Simulation summary

| compound | symmetry | method | computed band-gap energy [eV] |
|---|---|---|---|
| potassium sulfite | P-3m1 | r2SCAN meta-GGA | 5.36 |
| PdTl2I4Cl2 | Pc | r2SCAN+rVV10 | 0.51 |
| Li6SbAs | P-6m2 | HSE06 hybrid DFT | 0.90 |
| LiOH·H2O | C2/m | HSE06 hybrid DFT | 6.71 |
| NiPS | P21 | HSE06 hybrid DFT | 1.65 |
| HfTiSe4 | P2/m | r2SCAN+rVV10 | 0.06 |
| LiMn2AgAs2 | P4222 | r2SCAN meta-GGA | 0.93 |
| Al2ClF5 | Cmcm | HSE06 hybrid DFT | 5.40 |
| ZnMg4CaP4 | P3m1 | an optimally tuned hybrid with spin-orbit coupling | 2.20 |
| HgCdS2 | P-4m2 | HSE06 hybrid DFT | 1.19 |
| Al2(CN2)3 | C2/m | HSE06 hybrid DFT | 3.93 |
| TaAg3S4 | P-43m | r2SCAN+rVV10 | 2.01 |
| CsOH | Cmc21 | HSE06 hybrid DFT | 5.43 |
| RbOH | Cmc21 | DFT (PBE) | 3.43 |
| Cu3Ba4TlO8 | I4/mmm | r2SCAN meta-GGA | 0.12 |
| half-Heusler ZrCoSb | F-43m | HSE06 hybrid DFT | 1.57 |
| HfTi2N3I3 | Pmmn | HSE06 hybrid DFT | 1.15 |
| Ag4KI5 | P3m1 | HSEsol | 2.02 |
| AgSrAs | P63/mmc | DD-RSH-CAM with spin-orbit coupling | 0.40 |
| W2BaNa2O8 | P-3 | HSE06 hybrid DFT | 6.37 |
| ScCuSi2 | P4/nmm | r2SCAN meta-GGA | 0.00 |
| AlBaBO4 | I-4 | HSE06 hybrid DFT | 6.38 |
| Hf2ON2 | Pnma | r2SCAN+rVV10 | 0.33 |
| HgTl2SiTe4 | C222 | HSE06 hybrid DFT | 0.63 |
| MgBrCl | P21/c | HSE06+D3 | 6.27 |
| silver tantalate | P4/mbm | r2SCANh | 2.95 |
| Be12C3N4 | R3 | DFT (PBE) | 2.06 |
| BeLiCl3 | C222 | r2SCAN0 | 8.40 |
| LiAs3Se5 | P-1 | HSE06 hybrid DFT | 0.66 |
| La3Mo4O16F | P-1 | r2SCAN+rVV10 | 3.97 |
| Sr2CuO2Br | R-3m | HSE06 hybrid DFT | 4.20 |
| niobium oxytrifluoride | Cmcm | HSE06 hybrid DFT | 4.04 |